Task: estimate the DFT-PBEsol result for InAlPAs [Pmm2] (on the lattice of InGaPAs).
Answer: lowest optical phonon at the zone centre (negative if imaginary) 75.15 cm⁻¹

Task: estimate the MACE-MPA-0 (machine-learned potential) result for Rb₃BrI₂ [No. 164].
Answer: lowest optical phonon at the zone centre (negative if imaginary) 33.96 cm⁻¹

Task: estimate the PET-OMAD-S (machine-learned potential) result for scandia [No. 167].
Answer: lowest optical phonon at the zone centre (negative if imaginary) 200.3 cm⁻¹

Q: What does vdW-DF2 give for LiFeP [No. 129]?
A: The lowest optical phonon at the zone centre (negative if imaginary) is 206.1 cm⁻¹.